First-principles data

Task: estimate the LAK result for ordered Sn0.6Ge0.2Si0.2 (R3m) (remark: doubtful: it includes the strain energy of another functional's geometry).
Answer: formation energy 0.12 eV per atom